{"compound": "intermetallic HfFe4Au", "space_group": "F-43m", "method": "r2SCAN meta-GGA", "theoretical bandgap [eV]": 0.0}
{"compound": "silver cadmium gallium telluride (AgCd2GaTe4)", "space_group": "Pmn21", "method": "r²SCAN+D4", "harmonic average of the effective mass of holes over crystal directions [m_0]": 0.241}